Relaxed structures from a DFT study of Mg on Si's site next to interstitial H in Si3N4 (P63/m)

They can include metastable forms and reference structures, such as a clean host or a free molecule. Learned potentials proposed many of the starting structures, and made any amorphous part.

A periodic cell (HMgN96Si71, charge -3), relaxed in HSE06:
169
Lattice="0 -13.173 0 11.4082 -6.5865 0 -3.8027 6.5865 11.6245" pbc="T T T"
N 8.622 -15.342 0.733
Si 5.385 -14.698 0.743
Si 10.024 -14.322 0.735
N 5.2 -12.975 0.73
N 1.374 -11.191 0.715
N 8.974 -11.203 0.719
Si -0.203 -10.479 0.735
Si 7.387 -10.491 0.712
N 4.819 -8.777 0.738
N 7.601 -8.778 0.741
Si 1.597 -8.098 0.734
Si 9.2 -8.106 0.664
Si 6.219 -7.742 0.749
N 1.412 -6.374 0.724
N 9.024 -6.373 0.729
N 5.181 -4.599 0.748
Si 3.591 -3.911 0.737
N 1 -2.185 0.697
N 3.791 -2.196 0.702
Si 2.399 -1.163 0.693
N 0.004 -8.764 0.752
N 2.361 -13.379 2.112
N 10.027 -8.557 2.142
N 10.389 -17.573 2.179
Si 7.808 -15.845 2.187
N 6.228 -15.139 2.193
N 9.987 -13.373 2.182
Si 5.183 -12.022 2.178
Si 2.205 -11.657 2.173
Si 9.815 -11.646 2.17
N 3.801 -10.982 2.179
N 6.582 -10.992 2.165
Si 4.013 -9.268 2.187
N 2.434 -8.546 2.182
N 6.194 -6.785 2.195
Si 1.381 -5.426 2.18
Si 8.99 -5.43 2.178
Si 6.012 -5.059 2.196
N -0.004 -4.392 2.156
N 2.789 -4.418 2.188
N 7.608 -4.39 2.184
Si 0.208 -2.669 2.165
N 8.634 -15.365 3.627
Si 10.014 -14.327 3.632
N 5.239 -12.954 3.62
N 8.969 -11.213 3.619
N 1.39 -11.107 3.596
Si -0.207 -10.482 3.629
Si 7.394 -10.491 3.615
N -0.009 -8.766 3.638
N 7.609 -8.781 3.6
N 4.822 -8.742 3.63
Si 1.588 -8.108 3.633
Si 9.199 -8.11 3.601
Si 6.237 -7.743 3.632
N 1.388 -6.391 3.617
N 9.029 -6.38 3.625
N 1.015 -2.191 3.613
N 3.802 -2.186 3.578
Si 2.415 -1.126 3.603
Si 5.399 -14.688 3.682
N 5.185 -4.615 3.651
Si 3.592 -3.895 3.656
N 2.431 -0.088 4.882
Si 2.234 -11.634 5.047
N -0.018 -4.425 5.034
N -1.404 -2.003 5.045
Si 5.188 -11.996 5.068
N 6.59 -10.957 5.063
N 3.824 -10.928 5.077
Si 4.025 -9.234 5.091
N 2.438 -8.528 5.086
N -1.433 -6.804 5.085
N 6.246 -6.809 5.079
Si 1.37 -5.441 5.076
Si 9.006 -5.434 5.085
Si -1.599 -5.077 5.075
Si 6.034 -5.086 5.095
N 2.793 -4.484 5.074
N 7.622 -4.397 5.084
Si 0.203 -2.692 5.091
Si 7.801 -2.664 5.093
N 6.273 -1.913 5.111
N -0.993 2.163 5.083
N 3.962 -2.379 6.4
N 8.688 -15.417 6.526
N 5.282 -12.909 6.499
N 1.412 -11.185 6.538
N 8.973 -11.217 6.531
Si -0.173 -10.515 6.539
Si 7.392 -10.497 6.53
N 0.018 -8.791 6.538
N 7.618 -8.785 6.532
N 4.826 -8.718 6.542
Si 1.598 -8.101 6.542
Si 9.22 -8.133 6.524
Si -1.371 -7.764 6.53
Si 6.251 -7.739 6.544
N 1.378 -6.387 6.536
N 9.061 -6.402 6.529
N 5.192 -4.772 6.549
Si 3.637 -3.964 6.524
N 0.89 -2.267 6.533
Mg 2.476 -1.125 6.539
Si 5.358 -1.507 6.677
Si 5.173 -12.015 7.984
N 6.581 -10.963 7.986
N 3.815 -10.936 7.992
Si 4.025 -9.242 7.993
N 2.443 -8.528 7.996
N -1.432 -6.811 7.977
N 6.247 -6.82 8.014
Si 1.375 -5.436 7.993
Si -1.602 -5.084 7.987
Si 6.041 -5.097 7.997
N 2.797 -4.467 7.989
N 7.651 -4.454 7.992
N -0.021 -4.428 8.031
Si 0.195 -2.695 7.971
Si 7.894 -2.745 7.987
N -1.411 -2.005 8.007
N 6.373 -2.045 7.996
H 4.512 -1.012 7.979
Si -2.376 1.116 7.99
Si 2.226 1.531 8.035
N -0.985 2.157 7.997
N 2.39 -0.1 8.2
Si 5.314 -1.462 9.252
Si 7.386 -10.499 9.444
N 0.004 -8.769 9.435
Si -1.382 -7.749 9.431
N -2.445 -4.633 9.44
N 5.176 -4.645 9.435
Si 3.584 -3.919 9.436
N -2.728 4.351 9.449
N 7.608 -8.788 9.476
N 4.819 -8.744 9.458
Si 1.596 -8.108 9.451
Si 6.236 -7.749 9.462
N 1.394 -6.392 9.451
N 0.989 -2.196 9.455
N 3.749 -2.231 9.543
Si -2.21 -1.536 9.455
Si 2.39 -1.144 9.479
N -2.364 0.19 9.457
N 5.302 0.281 9.481
N 1.396 2.071 9.489
Si -0.202 2.69 9.458
N 6.2 -1.95 10.827
Si 5.206 -11.994 10.912
N 3.806 -10.971 10.92
N 6.588 -10.949 10.918
Si 4.01 -9.259 10.905
N 2.432 -8.542 10.911
N -1.428 -6.794 10.872
N 6.204 -6.79 10.909
Si 1.374 -5.444 10.9
Si -1.6 -5.071 10.89
Si 6.01 -5.061 10.889
N -0.009 -4.405 10.914
N 2.784 -4.448 10.899
N 7.6 -4.391 10.885
Si 0.209 -2.687 10.9
Si 7.77 -2.657 10.865
N -1.381 -1.985 10.915
Si -2.422 1.163 10.895
Si 2.211 1.521 10.912
N -1.012 2.168 10.905
N 2.355 -0.201 10.96

A periodic cell (HMgN96Si71, charge -2, net moment 1 μB), relaxed in HSE06:
169
Lattice="0 -13.173 0 11.4082 -6.5865 0 -3.8027 6.5865 11.6245" pbc="T T T"
N 8.626 -15.348 0.724
Si 5.393 -14.691 0.728
Si 10.026 -14.325 0.73
N 5.214 -12.966 0.726
N 1.373 -11.191 0.714
N 8.976 -11.2 0.722
Si -0.211 -10.493 0.724
Si 7.389 -10.493 0.721
N 0 -8.776 0.736
N 4.821 -8.772 0.74
N 7.603 -8.779 0.737
Si 1.595 -8.105 0.731
Si 9.197 -8.109 0.721
N 1.411 -6.379 0.727
N 9.022 -6.382 0.727
N 5.178 -4.604 0.744
Si 3.592 -3.907 0.734
N 1.019 -2.187 0.716
N 3.8 -2.192 0.707
Si 2.413 -1.155 0.699
Si 6.217 -7.74 0.751
N 2.369 -13.375 2.117
N 10.386 -17.578 2.176
Si 7.816 -15.851 2.176
N 6.235 -15.14 2.176
N 9.99 -13.373 2.177
Si 5.181 -12.02 2.181
Si 2.203 -11.653 2.174
Si 9.815 -11.647 2.175
N 3.801 -10.981 2.183
N 6.582 -10.994 2.173
Si 4.012 -9.267 2.187
N 10.032 -8.563 2.171
N 2.433 -8.547 2.181
N 6.2 -6.788 2.198
Si 1.383 -5.428 2.182
Si 8.989 -5.433 2.179
Si 6.011 -5.063 2.192
N -0.002 -4.392 2.162
N 2.788 -4.412 2.185
N 7.607 -4.393 2.178
Si 0.218 -2.673 2.183
N 8.643 -15.367 3.618
Si 5.396 -14.689 3.639
Si 10.022 -14.322 3.629
N 5.238 -12.961 3.626
N 8.969 -11.215 3.625
N 1.384 -11.106 3.597
Si -0.211 -10.478 3.626
Si 7.387 -10.507 3.632
N -0.006 -8.763 3.634
N 7.603 -8.793 3.618
N 4.821 -8.746 3.632
Si 1.592 -8.104 3.634
Si 9.194 -8.116 3.626
Si 6.234 -7.748 3.636
N 1.406 -6.384 3.625
N 9.023 -6.386 3.628
N 5.184 -4.614 3.646
Si 3.592 -3.898 3.648
N 1.02 -2.185 3.626
N 3.804 -2.187 3.601
Si 2.415 -1.119 3.608
N 2.447 -0.076 4.881
Si 2.229 -11.622 5.047
N -0.014 -4.423 5.038
Si 5.161 -12.021 5.089
N 6.583 -11 5.085
N 3.824 -10.93 5.09
Si 4.024 -9.233 5.094
N 2.436 -8.531 5.087
N -1.434 -6.803 5.084
N 6.238 -6.807 5.081
Si 1.381 -5.43 5.083
Si 9 -5.439 5.086
Si -1.596 -5.075 5.078
Si 6.028 -5.088 5.09
N 2.798 -4.444 5.085
N 7.618 -4.399 5.079
Si 0.205 -2.693 5.098
Si 7.831 -2.682 5.076
N -1.401 -1.997 5.066
N 6.285 -1.937 5.066
N -1.005 2.172 5.083
N 8.642 -15.378 6.535
N 5.215 -12.972 6.539
N 1.42 -11.154 6.54
N 8.978 -11.213 6.534
Si -0.18 -10.511 6.539
Si 7.392 -10.506 6.537
N 0.003 -8.785 6.536
N 7.614 -8.792 6.542
N 4.826 -8.716 6.543
Si 1.591 -8.1 6.54
Si 9.215 -8.123 6.539
Si -1.382 -7.754 6.532
Si 6.251 -7.737 6.546
N 1.392 -6.38 6.539
N 9.003 -6.391 6.539
N 5.189 -4.736 6.543
Si 3.634 -3.93 6.54
N 0.921 -2.294 6.539
N 3.97 -2.323 6.536
Si 5.418 -1.547 6.537
Mg 2.464 -1.092 6.538
H 0.141 -0.173 6.539
Si 5.161 -12.02 7.988
N 6.583 -10.998 7.99
N 3.825 -10.929 7.995
Si 4.024 -9.232 7.991
N 2.436 -8.531 7.994
N -1.434 -6.803 7.979
N 6.238 -6.807 8.013
Si 1.381 -5.43 7.996
Si -1.596 -5.076 7.99
Si 6.028 -5.088 7.995
N -0.015 -4.423 8.037
N 2.798 -4.443 7.994
N 7.618 -4.4 7.996
Si 0.205 -2.693 7.981
Si 7.831 -2.683 7.994
N -1.401 -1.997 8.012
N 6.285 -1.938 8.007
Si -2.408 1.148 7.992
Si 2.229 1.552 8.033
N -1.004 2.17 7.995
N 2.447 -0.075 8.196
Si 7.388 -10.506 9.442
N -0.006 -8.765 9.437
Si 1.592 -8.105 9.447
Si -1.387 -7.738 9.433
N -2.44 -4.626 9.442
N 5.182 -4.618 9.44
Si 3.59 -3.898 9.432
Si 5.395 -1.516 9.434
N -2.766 4.388 9.45
N 7.604 -8.791 9.47
N 4.821 -8.742 9.454
Si 6.236 -7.746 9.459
N 1.407 -6.384 9.453
N 1.019 -2.185 9.453
N 3.803 -2.187 9.473
Si -2.212 -1.529 9.452
Si 2.415 -1.118 9.468
N -2.387 0.201 9.45
N 5.239 0.213 9.451
N 1.386 2.068 9.484
Si -0.21 2.694 9.454
Si 5.183 -12.019 10.896
N 3.803 -10.977 10.905
N 6.581 -10.99 10.901
Si 4.012 -9.262 10.897
N 2.433 -8.546 10.902
N -1.422 -6.788 10.876
N 6.201 -6.788 10.906
Si 1.381 -5.43 10.897
Si -1.594 -5.063 10.892
Si 6.011 -5.063 10.894
N -0.002 -4.393 10.912
N 2.787 -4.412 10.894
N 7.604 -4.396 10.894
Si 0.219 -2.674 10.897
Si 7.815 -2.681 10.894
N -1.374 -1.973 10.908
N 6.233 -1.971 10.895
Si -2.42 1.155 10.898
Si 2.205 1.522 10.907
N -1.02 2.177 10.904
N 2.371 -0.2 10.958

A periodic cell (HMgN96Si71, charge -1), relaxed in HSE06:
169
Lattice="0 -13.173 0 11.4082 -6.5865 0 -3.8027 6.5865 11.6245" pbc="T T T"
N 8.626 -15.348 0.723
Si 5.393 -14.69 0.72
Si 10.028 -14.326 0.731
N 5.215 -12.966 0.724
N 1.372 -11.191 0.714
N 8.975 -11.201 0.724
Si -0.211 -10.492 0.724
Si 7.391 -10.493 0.725
N 0 -8.776 0.736
N 4.82 -8.773 0.742
N 7.602 -8.779 0.725
Si 1.595 -8.106 0.731
Si 9.195 -8.108 0.723
N 1.411 -6.38 0.727
N 9.023 -6.382 0.728
N 5.179 -4.605 0.746
Si 3.594 -3.908 0.728
N 1.015 -2.185 0.715
N 3.8 -2.192 0.724
Si 2.41 -1.155 0.695
Si 6.215 -7.743 0.756
N 2.372 -13.375 2.115
N 10.386 -17.576 2.176
Si 7.822 -15.854 2.171
N 6.236 -15.144 2.169
N 9.991 -13.373 2.178
Si 5.181 -12.014 2.175
Si 2.203 -11.649 2.172
Si 9.813 -11.648 2.177
N 3.8 -10.98 2.185
N 6.582 -10.992 2.174
Si 4.01 -9.265 2.189
N 10.029 -8.563 2.171
N 2.431 -8.549 2.182
N 6.199 -6.79 2.201
Si 1.376 -5.431 2.178
Si 8.992 -5.433 2.18
Si 6.017 -5.068 2.188
N -0.003 -4.392 2.163
N 2.785 -4.413 2.179
N 7.608 -4.395 2.18
Si 0.212 -2.674 2.18
N 8.639 -15.363 3.618
Si 5.415 -14.675 3.617
Si 10.025 -14.321 3.629
N 5.24 -12.958 3.624
N 8.968 -11.214 3.627
N 1.382 -11.119 3.6
Si -0.21 -10.478 3.625
Si 7.388 -10.505 3.632
N -0.005 -8.764 3.634
N 7.601 -8.791 3.619
N 4.819 -8.747 3.636
Si 1.592 -8.106 3.633
Si 9.192 -8.115 3.626
Si 6.231 -7.748 3.639
N 1.41 -6.382 3.626
N 9.023 -6.385 3.629
N 5.188 -4.616 3.646
Si 3.596 -3.924 3.626
N 1.017 -2.186 3.624
N 3.806 -2.19 3.647
Si 2.395 -1.11 3.596
N 2.463 -0.089 4.888
Si 2.228 -11.628 5.047
N -0.015 -4.419 5.039
Si 5.162 -12.01 5.083
N 6.583 -11 5.086
N 3.82 -10.933 5.094
Si 4.021 -9.233 5.095
N 2.432 -8.536 5.089
N -1.43 -6.801 5.084
N 6.233 -6.805 5.087
Si 1.37 -5.432 5.08
Si 9.008 -5.441 5.086
Si -1.598 -5.074 5.079
Si 6.037 -5.09 5.088
N 2.802 -4.441 5.083
N 7.621 -4.4 5.084
Si 0.198 -2.688 5.1
Si 7.84 -2.687 5.073
N -1.402 -1.992 5.067
N 6.281 -1.939 5.063
N -1.005 2.176 5.083
H 3.793 -2.196 5.389
N 3.951 -2.311 6.41
N 8.632 -15.368 6.536
N 5.216 -12.968 6.541
N 1.401 -11.196 6.542
N 8.977 -11.21 6.535
Si -0.183 -10.51 6.54
Si 7.393 -10.504 6.538
N 0.003 -8.784 6.538
N 7.612 -8.79 6.542
N 4.823 -8.715 6.543
Si 1.59 -8.1 6.54
Si 9.213 -8.125 6.54
Si -1.381 -7.751 6.533
Si 6.248 -7.74 6.548
N 1.401 -6.375 6.539
N 9.037 -6.391 6.54
Si 3.624 -4.011 6.548
N 0.908 -2.279 6.541
Si 5.484 -1.504 6.541
N 5.198 -4.715 6.551
Mg 2.372 -1.032 6.579
Si 5.159 -12.008 7.997
N 6.582 -10.998 7.99
N 3.822 -10.924 7.992
Si 4.023 -9.226 7.991
N 2.431 -8.535 7.992
N -1.432 -6.8 7.978
N 6.235 -6.808 8.012
Si 1.37 -5.432 7.998
Si -1.599 -5.074 7.991
Si 6.037 -5.094 8.008
N -0.015 -4.42 8.036
N 2.799 -4.436 7.998
N 7.621 -4.405 7.993
Si 0.198 -2.691 7.982
Si 7.834 -2.694 7.993
N -1.402 -1.993 8.013
N 6.255 -1.972 8.002
Si -2.399 1.144 7.993
Si 2.227 1.563 8.043
N -1.005 2.176 7.997
N 2.46 -0.061 8.221
Si 7.389 -10.504 9.443
N -0.011 -8.761 9.442
Si 1.589 -8.106 9.446
Si -1.392 -7.734 9.431
N -2.44 -4.625 9.442
N 5.183 -4.62 9.444
Si 3.595 -3.904 9.445
N 3.801 -2.19 9.418
Si 5.389 -1.512 9.444
N -2.78 4.399 9.445
N 7.603 -8.791 9.469
N 4.819 -8.74 9.453
Si 6.235 -7.747 9.462
N 1.412 -6.382 9.45
N 1.019 -2.186 9.454
Si -2.214 -1.529 9.455
Si 2.408 -1.118 9.48
N -2.386 0.201 9.451
N 5.243 0.213 9.451
N 1.384 2.072 9.489
Si -0.213 2.698 9.456
Si 5.186 -12.017 10.9
N 3.804 -10.979 10.903
N 6.581 -10.989 10.901
Si 4.012 -9.262 10.895
N 2.431 -8.548 10.899
N -1.422 -6.788 10.876
N 6.202 -6.789 10.907
Si 1.379 -5.429 10.897
Si -1.595 -5.061 10.892
Si 6.012 -5.066 10.901
N -0.003 -4.393 10.911
N 2.786 -4.409 10.896
N 7.603 -4.395 10.892
Si 0.216 -2.674 10.899
Si 7.811 -2.681 10.894
N -1.375 -1.973 10.908
N 6.226 -1.975 10.894
Si -2.421 1.155 10.899
Si 2.206 1.521 10.909
N -1.024 2.182 10.903
N 2.374 -0.203 10.964

A periodic cell (HMgN96Si71, charge -1), relaxed in HSE06:
169
Lattice="0 -13.173 0 11.4082 -6.5865 0 -3.8027 6.5865 11.6245" pbc="T T T"
N 8.627 -15.351 0.723
Si 5.395 -14.69 0.727
Si 10.025 -14.327 0.728
N 5.213 -12.965 0.722
N 1.374 -11.188 0.709
N 8.978 -11.2 0.72
Si -0.212 -10.494 0.72
Si 7.391 -10.495 0.721
N -0.001 -8.776 0.734
N 4.824 -8.773 0.746
N 7.603 -8.78 0.733
Si 1.593 -8.104 0.737
Si 9.196 -8.108 0.714
N 1.412 -6.378 0.731
N 9.019 -6.383 0.724
N 5.177 -4.605 0.749
Si 3.592 -3.905 0.737
N 1.021 -2.186 0.71
N 3.802 -2.19 0.711
Si 2.416 -1.153 0.697
Si 6.219 -7.74 0.753
N 2.368 -13.373 2.117
N 10.386 -17.578 2.171
Si 7.818 -15.851 2.174
N 6.237 -15.139 2.175
N 9.99 -13.373 2.175
Si 5.179 -12.02 2.178
Si 2.202 -11.649 2.169
Si 9.816 -11.649 2.172
N 3.8 -10.98 2.178
N 6.587 -11.003 2.173
Si 4.01 -9.267 2.192
N 10.032 -8.563 2.166
N 2.434 -8.544 2.185
N 6.199 -6.791 2.201
Si 1.387 -5.426 2.184
Si 8.988 -5.431 2.174
Si 6.011 -5.065 2.194
N -0.001 -4.393 2.172
N 2.788 -4.406 2.192
N 7.605 -4.394 2.181
Si 0.214 -2.676 2.163
N 8.653 -15.371 3.615
Si 5.402 -14.688 3.636
Si 10.026 -14.32 3.625
N 5.223 -12.963 3.625
N 8.982 -11.208 3.629
N 1.383 -11.106 3.593
Si -0.212 -10.475 3.62
Si 7.389 -10.515 3.631
N -0.004 -8.761 3.634
N 4.821 -8.757 3.637
N 7.603 -8.801 3.618
Si 1.593 -8.105 3.636
Si 9.184 -8.113 3.611
Si 6.232 -7.756 3.635
N 1.405 -6.379 3.632
N 9.025 -6.387 3.624
N 1.017 -2.188 3.613
N 3.804 -2.18 3.613
Si 2.415 -1.115 3.6
N 5.183 -4.617 3.653
Si 3.596 -3.893 3.651
N 2.376 -0.093 4.895
Si 2.21 -11.626 5.046
Si 0.171 -2.694 5.034
Si 5.155 -12.027 5.086
N 6.583 -11.017 5.084
N 3.811 -10.945 5.091
Si 4.019 -9.246 5.094
N 2.435 -8.536 5.088
N -1.42 -6.794 5.082
N 6.246 -6.819 5.08
Si 1.395 -5.434 5.086
Si 9.008 -5.441 5.082
Si -1.594 -5.073 5.082
Si 6.039 -5.102 5.087
N 0.003 -4.401 5.085
N 2.79 -4.422 5.095
N 7.625 -4.406 5.083
Si 7.848 -2.689 5.071
N -1.406 -1.984 5.064
N 6.308 -1.931 5.058
N -1.002 2.172 5.08
N 8.654 -15.379 6.532
N 5.178 -12.992 6.536
N 1.394 -11.183 6.54
N 8.982 -11.202 6.532
Si -0.188 -10.502 6.539
Si 7.385 -10.517 6.535
N 0.007 -8.781 6.536
N 7.601 -8.802 6.541
N 4.822 -8.732 6.544
Si 1.596 -8.104 6.541
Si 9.183 -8.13 6.539
Si -1.374 -7.749 6.531
Si 6.236 -7.745 6.546
N 1.402 -6.381 6.539
N 9.049 -6.397 6.539
N 5.2 -4.779 6.543
Si 3.668 -3.969 6.54
N 4.032 -2.373 6.535
N 0.833 -2.088 6.539
Si 5.463 -1.561 6.534
H 0.526 -1.11 6.539
Mg 2.665 -1.066 6.538
Si 5.155 -12.026 7.987
N 6.583 -11.015 7.986
N 3.812 -10.944 7.992
Si 4.019 -9.245 7.993
N 2.436 -8.536 7.994
N -1.42 -6.794 7.978
N 6.246 -6.819 8.014
Si 1.395 -5.435 7.993
Si -1.594 -5.073 7.983
Si 6.039 -5.103 7.999
N 0.003 -4.401 7.988
N 2.79 -4.421 7.985
N 7.624 -4.407 7.992
Si 0.171 -2.694 8.044
Si 7.847 -2.69 7.993
N -1.405 -1.984 8.014
N 6.307 -1.932 8.011
Si -2.4 1.146 7.995
Si 2.21 1.548 8.034
N -1.002 2.171 7.998
N 2.375 -0.093 8.181
Si 7.389 -10.514 9.438
N -0.004 -8.762 9.437
Si 1.593 -8.105 9.447
Si -1.382 -7.735 9.433
N 1.406 -6.38 9.447
N -2.426 -4.619 9.433
N 5.182 -4.62 9.434
Si 3.595 -3.893 9.43
Si 5.401 -1.516 9.432
N 5.223 0.21 9.447
N -2.756 4.386 9.448
N 4.821 -8.754 9.451
N 7.603 -8.799 9.467
Si 6.233 -7.755 9.461
N 1.017 -2.188 9.465
N 3.803 -2.181 9.459
Si -2.223 -1.525 9.467
Si 2.414 -1.114 9.476
N -2.385 0.201 9.454
N 1.384 2.068 9.488
Si -0.212 2.698 9.459
Si 5.18 -12.02 10.894
N 3.802 -10.978 10.906
N 6.585 -10.999 10.895
Si 4.011 -9.263 10.897
N 2.434 -8.543 10.9
N -1.421 -6.787 10.875
N 6.2 -6.792 10.903
Si 1.385 -5.429 10.896
Si -1.593 -5.063 10.89
Si 6.01 -5.066 10.892
N -0.001 -4.393 10.9
N 2.788 -4.408 10.889
N 7.603 -4.396 10.893
Si 0.214 -2.677 10.916
Si 7.817 -2.681 10.888
N -1.374 -1.972 10.912
N 6.235 -1.971 10.891
Si -2.419 1.157 10.903
Si 2.203 1.526 10.912
N -1.021 2.181 10.908
N 2.369 -0.199 10.958

A periodic cell (HMgN96Si71, net moment 1 μB), relaxed in HSE06:
169
Lattice="0 -13.173 0 11.4082 -6.5865 0 -3.8027 6.5865 11.6245" pbc="T T T"
N 8.627 -15.348 0.722
Si 5.394 -14.688 0.719
Si 10.027 -14.326 0.729
N 5.215 -12.963 0.723
N 1.373 -11.188 0.711
N 8.975 -11.2 0.723
Si -0.212 -10.491 0.722
Si 7.391 -10.492 0.726
N 0 -8.775 0.732
N 7.603 -8.778 0.725
Si 1.593 -8.104 0.735
Si 9.194 -8.104 0.718
N 1.411 -6.378 0.727
N 9.021 -6.379 0.725
N 5.176 -4.604 0.749
Si 3.593 -3.905 0.728
N 1.016 -2.183 0.705
N 3.8 -2.188 0.726
Si 2.412 -1.152 0.692
N 4.824 -8.773 0.75
Si 6.217 -7.74 0.76
N 2.369 -13.372 2.115
N 10.385 -17.574 2.173
Si 7.822 -15.853 2.17
N 6.237 -15.142 2.168
N 9.992 -13.373 2.176
Si 5.18 -12.012 2.174
Si 9.812 -11.651 2.173
Si 2.201 -11.644 2.169
N 3.799 -10.979 2.182
N 6.584 -10.994 2.176
Si 4.011 -9.265 2.196
N 10.032 -8.559 2.168
N 2.434 -8.547 2.184
N 6.201 -6.79 2.206
Si 1.378 -5.431 2.177
Si 8.99 -5.428 2.175
Si 6.015 -5.067 2.19
N -0.004 -4.393 2.167
N 2.782 -4.407 2.181
N 7.605 -4.393 2.182
Si 0.21 -2.678 2.156
N 8.642 -15.363 3.616
Si 5.418 -14.672 3.613
Si 10.026 -14.323 3.624
N 5.227 -12.958 3.624
N 8.977 -11.208 3.628
N 1.381 -11.116 3.598
Si -0.212 -10.476 3.622
Si 7.39 -10.506 3.632
N -0.004 -8.762 3.634
N 4.825 -8.755 3.641
N 7.61 -8.792 3.627
Si 1.594 -8.109 3.634
Si 9.192 -8.101 3.614
Si 6.233 -7.751 3.641
N 1.414 -6.381 3.627
N 9.025 -6.379 3.627
Si 3.597 -3.919 3.622
N 1.019 -2.195 3.608
Si 2.394 -1.107 3.589
N 5.183 -4.619 3.651
N 3.804 -2.185 3.652
N 2.401 -0.103 4.9
Si 2.214 -11.627 5.049
Si 0.165 -2.71 5.024
Si 5.161 -12.011 5.081
N 6.586 -11.007 5.086
N 3.813 -10.944 5.092
Si 4.02 -9.242 5.096
N 2.435 -8.536 5.089
N -1.425 -6.8 5.083
N 6.236 -6.81 5.088
Si 1.383 -5.443 5.078
Si 9.008 -5.435 5.084
Si -1.606 -5.084 5.079
Si 6.042 -5.097 5.086
N -0.007 -4.418 5.054
N 2.789 -4.417 5.089
N 7.62 -4.399 5.084
Si 7.844 -2.687 5.069
N -1.385 -1.966 5.073
N 6.286 -1.934 5.059
N -1.006 2.179 5.082
H 3.828 -2.226 5.37
N 3.971 -2.331 6.397
N 8.633 -15.366 6.533
N 5.195 -12.975 6.54
N 1.397 -11.187 6.542
N 8.985 -11.199 6.533
Si -0.187 -10.504 6.539
Si 7.391 -10.505 6.537
N 0.004 -8.781 6.537
N 7.613 -8.792 6.541
N 4.826 -8.729 6.544
Si 1.594 -8.107 6.54
Si 9.197 -8.112 6.54
Si -1.379 -7.753 6.531
Si 6.242 -7.743 6.549
N 1.409 -6.375 6.539
N 9.038 -6.387 6.539
Si 3.644 -4.028 6.546
N 0.892 -2.292 6.541
Si 5.5 -1.505 6.538
N 5.202 -4.735 6.551
Mg 2.467 -1.035 6.583
Si 5.159 -12.008 7.996
N 6.586 -11.004 7.987
N 3.814 -10.935 7.993
Si 4.022 -9.235 7.994
N 2.433 -8.536 7.993
N -1.427 -6.798 7.976
N 6.237 -6.813 8.012
Si 1.384 -5.442 7.998
Si -1.606 -5.082 7.987
Si 6.041 -5.1 8.011
N -0.007 -4.418 8.019
N 2.786 -4.407 7.989
N 7.62 -4.404 7.993
Si 7.837 -2.693 7.991
N -1.386 -1.966 8.007
N 6.258 -1.969 8.002
Si -2.399 1.15 7.995
Si 2.212 1.567 8.043
N -1.006 2.18 7.997
Si 0.164 -2.71 8.058
N 2.389 -0.072 8.214
Si 7.391 -10.505 9.442
N -0.01 -8.757 9.441
Si 1.591 -8.108 9.447
Si -1.391 -7.734 9.432
N 1.418 -6.38 9.448
N -2.43 -4.618 9.436
N 5.177 -4.621 9.439
Si 3.595 -3.896 9.447
N 3.796 -2.181 9.409
Si 5.39 -1.508 9.441
N 5.23 0.213 9.447
N -2.778 4.401 9.44
N 7.612 -8.791 9.46
N 4.824 -8.749 9.452
Si 6.235 -7.751 9.461
N 1.02 -2.195 9.471
Si -2.215 -1.514 9.466
Si 2.404 -1.112 9.491
N -2.384 0.207 9.452
N 1.382 2.078 9.493
Si -0.215 2.702 9.457
Si 5.183 -12.014 10.898
N 3.803 -10.977 10.905
N 6.584 -10.991 10.896
Si 4.013 -9.261 10.896
N 2.433 -8.546 10.898
N -1.422 -6.786 10.873
N 6.202 -6.79 10.904
Si 1.382 -5.428 10.898
Si -1.596 -5.062 10.892
Si 6.009 -5.067 10.898
N -0.003 -4.394 10.904
N 2.784 -4.402 10.894
N 7.599 -4.393 10.891
Si 0.214 -2.678 10.923
Si 7.81 -2.679 10.886
N -1.372 -1.969 10.91
N 6.224 -1.973 10.89
Si -2.422 1.16 10.901
Si 2.204 1.529 10.913
N -1.026 2.187 10.905
N 2.371 -0.199 10.967
